| Formula | Symmetry | System | Functional | Remark | Result |
|---|---|---|---|---|---|
| MnCo5 | P4/mmm, #123 | (110)-oriented surface, film 10.3 angstroms in thickness | DFT-HSE06 | - | calculated energy gap 0.00 eV |
| P | Amm2 | neutral P vacancy (site 1 of 4), 24-atom cell, from the pure elements | r²SCAN+rVV10 | doubtful: it includes the strain energy of another functional's geometry | defect formation energy 0.87 eV |
| FeSi-type CoSi | - | Au atom occupying a Si lattice site, sublattice concentration 1/16 | vdW-DF2 | doubtful: the moment doesn't fit the electron count, so bands are partly filled on this k-mesh | net spin magnetisation per cell 1.14 μ_B; maximum spin magnetic moment on a single atom 0.124 μ_B |
| Bi3InTe6 | Cmc21 | - | DFT-PBEsol | - | cell volume per atom 34.4 Å3/atom |
| PbSnO3 | R-3, #148 | Al atom occupying a Sn lattice site, sublattice concentration 1/8 | r²SCAN+rVV10 | - | substitutional energy -1.44 eV |
| NaMg2InSe4 | I-42m, #121 | (100)-oriented surface, film 9.4 angstroms in thickness | BEEF-vdW | - | VBM depth below vacuum 5.63 eV |
| K2TiNbO6 | P4mm, #99 | neutral vacancy on the O sublattice (site 4 of 4), 30-atom supercell | DFT-PBEsol | - | density of states N(E) averaged over approximately EF ± 0.4 eV 0.317 states/eV per atom; net spin magnetisation per cell 0.000 μ_B; maximum spin magnetic moment on a single atom 0.000 μ_B |
| Be2GeSiAs4 | I-4 | - | SCAN | - | calculated energy gap 0.83 eV |